Computed values

## Mg1 P1 Sn1 (space group #166), (10-11)-oriented surface, film thickness 7.6 Å
HSE06 results
calculated E_gap: 0.00 eV